First-principles data

* Sr24MnHf3O32 (Pm-3m): HSE06 calculated bandgap 3.9 eV
* Ca<sub>2</sub>Al<sub>2</sub>Te<sub>2</sub>S<sub>3</sub> (P-3m1, No. 164): r²SCAN volume 28 Å³ per atom
* HfRh3B (Pm-3m), (310) surface: r2SCAN+rVV10 vacuum work function 4.6 eV
* AgAuZn2 (Fm-3m), (110) surface: r²SCAN (remark: on (110), O next to Zn, H to Au and Zn) dissociative chemisorption energy of H<sub>2</sub>O with fragments on neighbouring sites at the r²SCAN level -0.36 eV
* Ba<sub>3</sub>Nb<sub>4</sub>O<sub>12</sub> (Im-3m, No. 229): r²SCAN volume 14 Å³ per atom
* Zr<sub>2</sub>Fe<sub>3</sub>Ge (P6<sub>3</sub>/mmc, No. 194): GGA-PBEsol density 8.22 g/cm³, signed distance to the hull of all other phases (positive above) -14 meV per atom, density of states at the Fermi level 0.54 per eV per atom
* Y<sub>7</sub>Al<sub>24</sub>TiO<sub>48</sub> (C2, No. 5): HSE06 calculated bandgap 3.5 eV
* Hf3Si2 (P4/mbm), (211) surface: the study of adsorption in BEEF-vdW (on RPBE's structures) BEEF-vdW error estimate for E<sub>ads</sub>(H) 0.06 eV
* K<sub>2</sub>PbBi<sub>2</sub> (C2/m, No. 12): r2SCAN+rVV10 enthalpy of formation -0.4 eV per atom
* K<sub>2</sub>UOS<sub>3</sub> (Pnma, No. 62): r²SCAN calculated bandgap 1.1 eV
* Zn<sub>3</sub>MnFe<sub>8</sub>O<sub>16</sub> (P-4m2, No. 115), (110) slab: r2SCAN+U adsorption energy of atomic hydrogen on a surface anion -1.08 eV
* Ba<sub>3</sub>Ti<sub>3</sub>O<sub>6</sub>(BO<sub>3</sub>)<sub>2</sub> (P-62m, No. 189): HSE06 enthalpy of formation -3.1 eV per atom
* PHSF<sub>2</sub> (P2<sub>1</sub>/c, No. 14): r2SCAN+rVV10 shear elastic modulus 6 GPa, Young's modulus 16 GPa
* Sr6Si2O (P21/c): r²SCAN enthalpy of formation -0.9 eV per atom
* Mg<sub>3</sub>MoO<sub>6</sub> (R3, No. 146), (11-20) slab: r2SCAN+rVV10 (remark: from the mean of two faces 0.3 eV apart; a learned potential puts a cut that couldn't be used 0.39 J/m² lower) χ (semilocal DFT) 4.94 eV, semilocal ionization energy 7.76 eV
* MgV<sub>3</sub>O<sub>9</sub> (C2/c, No. 15): r²SCAN Li insertion capacity 41 mAh/g